[r2SCAN+rVV10//rev-vdW-DF2] reaction AlCpI* → Al(Cp)* + I* on Al-terminated NiAl(100) (remark: this method puts whole depositions too far uphill; an adsorbate's ring lies on the surface, and has nearly left its metal): reaction energy (each species adsorbed separately) = -0.25 eV
[optB88-vdW//rev-vdW-DF2] decomposition of H2O* to OH* + H* over Ir(211) in the presence of coadsorbed cyclopentadienyl (Cp) at 1.6 nm⁻², 1.82 nm² cell (remark: not checked against measurements): reaction energy (each species adsorbed separately) = -0.68 eV
[RPBE//rev-vdW-DF2] the reaction cyclo[CCCH2CCHCHCHCH]* → CH2CCHCHCHCHCC* on Al/Cu-terminated θ-CuAl2(101) (remark: not checked against measurements): reaction energy (each species adsorbed separately) = 0.42 eV
[rev-vdW-DF2] *CF3C(O)CCOH → *CF3C(O)CCO + *H over Rh(100) (remark: not checked against measurements): reaction energy (each species adsorbed separately) = 0.10 eV